DFT results

beta′-MgAg
functional: r²SCAN
modulus of elasticity in shear: 32 GPa
E-modulus: 83 GPa

Sr2Zn3 (space group Cmcm)
functional: r²SCAN
modulus of elasticity in shear: 12 GPa
E-modulus: 31 GPa

Mg2CdZn2Se5 (space group Imm2)
functional: r²SCAN+rVV10
modulus of elasticity in shear: 20 GPa
E-modulus: 55 GPa

MnP-type rhodium monogermanide
functional: LDA
modulus of elasticity in shear: 67 GPa
E-modulus: 180 GPa

LaCu4Al6 (space group #55)
functional: r²SCAN
modulus of elasticity in shear: 54 GPa
E-modulus: 137 GPa

Gd3Fe2Ni7 (space group #166)
functional: r²SCAN
modulus of elasticity in shear: 61 GPa
E-modulus: 158 GPa

Ni3B (space group Pnma)
functional: r²SCAN
modulus of elasticity in shear: 90 GPa
E-modulus: 241 GPa

Hg8Zn3MnTe12 (space group P1)
functional: r²SCAN+rVV10
modulus of elasticity in shear: 16 GPa
E-modulus: 42 GPa

SrHfSb2 (space group #166)
functional: r²SCAN+rVV10
modulus of elasticity in shear: 35 GPa
E-modulus: 88 GPa

Ba3Ag4Sn4 (space group #71)
functional: r²SCAN+rVV10
modulus of elasticity in shear: 20 GPa
E-modulus: 53 GPa

In2AsSe (space group #123)
functional: PBEsol
modulus of elasticity in shear: 37 GPa
E-modulus: 93 GPa

W2AlSi3 (space group #99)
functional: r²SCAN+rVV10
modulus of elasticity in shear: 160 GPa
E-modulus: 386 GPa